| Crystal | Space group | System | Method | Remark | E_f [eV] |
|---|---|---|---|---|---|
| HfNbMnCo | F-43m | neutral Mn vacancy, 32-atom cell, from the pure elements | MACE-MPA-0 (machine-learned potential) | - | 1.0 |
| johachidolite (CaAlB3O7) | - | neutral point defect v_O (site 2 of 3), 48 atoms per supercell, pure elements as reference | HSE06 | - | 6.7 |
| G-phase Ti6Ni7Al16 | - | neutral point defect v_Ti, 29 atoms per supercell, pure elements as reference | BEEF-vdW | - | 2.6 |
| IrAg2Zn5 | #12 | neutral point defect Zn_Ir, 32 atoms per supercell, pure elements as reference | HSE06 | doubtful: it includes the strain energy of another functional's geometry | 1.3 |
| Sc3Pd2Al3Si | #157 | neutral point defect v_Sc, 54 atoms per supercell, pure elements as reference | r2SCAN-L | doubtful: it includes the strain energy of another functional's geometry | 2.6 |
| Zr3Se4Te2 | - | neutral point defect v_Se (site 1 of 2) in a sheet, 27 atoms per supercell, pure elements as reference | r2SCAN | - | 3.3 |
| Sc2FeAu | #123 | neutral point defect Au_Fe, 32 atoms per supercell, pure elements as reference | r2SCAN | - | -1.4 |
| Sc2S | P63mc | neutral N interstitial, 24-atom cell, Sc-rich | SevenNet-l3i5 (machine-learned potential) | - | -4.1 |